First-principles data

Within DFT (PBEsol), a neutral Ir vacancy (VIr) in Mg5IrPt4 (P4/mmm) (40-atom supercell) is found to have a density of states N(E) averaged over approximately EF ± 0.4 eV of 0.309 states/eV per atom.

Within hybrid DFT (HSE06), substitutional Ni on the Pt site (NiPt) in PtAuCu6 (P4/mmm) (on 1 of 4 sublattice sites) is found to have a density of states N(E) averaged over approximately EF ± 0.4 eV of 0.183 states/eV per atom.

Within DFT (LDA), CaCu3O4 (Cmmm) is found to have a density of states N(E) averaged over approximately EF ± 0.4 eV of 0.369 states/eV per atom and a highest spin magnetic moment among all atomic sites of 0.000 μ_B.

Within r2SCAN+SOC, Sc2AsSe (P4/mmm) is found to have a density of states N(E) averaged over approximately EF ± 0.4 eV of 0.382 states/eV per atom.

Within HISS, a neutral In vacancy (next to 6 Ag and 2 In) in Sr3Ag8In3 (C2/m) (28-atom cell) is found to have a density of states N(E) averaged over approximately EF ± 0.4 eV of 0.375 states/eV per atom.

Within HSEsol, neutral interstitial C (C_i) in CaY8 (I4/mmm) (27-atom supercell) is found to have a density of states N(E) averaged over approximately EF ± 0.4 eV of 1.357 states/eV per atom.

Within DFT (PBEsol), a neutral Co vacancy (VCo) in CrCo4 (C2/m) (30-atom supercell) (remark: doubtful: it relaxed to a cell whose proportions differ from the given one's by over 8%) is found to have a density of states N(E) averaged over approximately EF ± 0.4 eV of 1.461 states/eV per atom, a spin polarization near EF of -23.48 %, a total spin moment ms of the cell of 19.69 μ_B and a highest spin magnetic moment among all atomic sites of 1.260 μ_B.

TaPd9Sb2 (P4/mmm) was studied in r2SCAN-L, where its density of states N(E) averaged over approximately EF ± 0.4 eV equals 0.517 states/eV per atom.

Co7Ni5 (Pmm2) was studied in DFT (r2SCAN), where its density of states N(E) averaged over approximately EF ± 0.4 eV equals 0.957 states/eV per atom, its spin polarization near EF equals -74.01 % and its highest spin magnetic moment among all atomic sites equals 1.901 μ_B.

Within SCAN+rVV10, substitutional Pb on the Bi site (PbBi) in Pd3Bi3Sb (R-3) (on 1 of 12 sublattice sites) is found to have a density of states N(E) averaged over approximately EF ± 0.4 eV of 0.452 states/eV per atom.

Substitutional Lu on the Y site (LuY) in Mg3Y2Cu (R-3m) (on 1 of 8 sublattice sites) was studied in DFT (r2SCAN), where its density of states N(E) averaged over approximately EF ± 0.4 eV equals 0.801 states/eV per atom.

Within hybrid DFT (HSE06), a neutral Ta vacancy (6-fold site) in Ta2WCN2 (P1) (36-atom cell) is found to have a density of states N(E) averaged over approximately EF ± 0.4 eV of 0.147 states/eV per atom.

Within DFT (LDA), a neutral S-on-W antisite in TaWS2Se2 (P3m1) (24-atom cell) is found to have a density of states N(E) averaged over approximately EF ± 0.4 eV of 0.527 states/eV per atom.

Substitutional Ga on the Si site (GaSi) (10-fold site) in Co2AuSi4 (R-3m) (on 1 of 16 sublattice sites) was studied in hybrid DFT (HSE06), where its density of states N(E) averaged over approximately EF ± 0.4 eV equals 0.275 states/eV per atom.

Within DFT (r2SCAN), substitutional Tl on the In site (TlIn) in Y5InGa2 (Fmmm) (on 1 of 4 sublattice sites) is found to have a density of states N(E) averaged over approximately EF ± 0.4 eV of 0.825 states/eV per atom.

Within DFT (r2SCAN), substitutional Ta on the Co site (TaCo) in L10 CoPt (P4/mmm) (on 1 of 16 sublattice sites) is found to have a density of states N(E) averaged over approximately EF ± 0.4 eV of 0.762 states/eV per atom, a spin polarization near EF of -60.09 %, a total spin moment ms of the cell of 35.43 μ_B and a highest spin magnetic moment among all atomic sites of 2.213 μ_B.